DFT results

tungsten rhenium boride (W2Re4B3) [Ima2, No. 46], (1 0 0) surface
functional: r2SCAN+rVV10
surface energy γ: 3.29 J m⁻²